## low-cristobalite SiO₂(101) (single-silanol coverage: 4.9 nm⁻²), band of the N-N stretch of NH2 bonded to N (one mode per cell) at the reacting site after the step O-MoCl4* + N2H4 → O-MoCl3(NHNH2)* + HCl (earlier: MoCl5 binds at O-H and loses Cl as HCl), 1.6 nm² supercell
rev-vdW-DF2 results
remark: the product may have lower forms
average length of the bonds undergoing the stretching vibration: 1.344 Å